Simulation summary

## Tl2Te3O7 (P-1, No. 2)
DFT (r2SCAN) results
ρ_calc: 6.77 g/cm³
energy relative to competing phases: -1 meV atom⁻¹
E_coh per atom: 3.61 eV/atom